| formula | symmetry | case | method | result |
|---|---|---|---|---|
| monoclinic AuInCl4 | C2/m, #12 | pressurized to 0.5 GPa | PBE+D3(BJ) | longest Au bond length in the first coordination shell 2.673 angstrom; volume change -3.153 % |
| monoclinic Ga3B3N5As | Cm, #8 | - | DFT (PBEsol) | me* 0.39 m0 |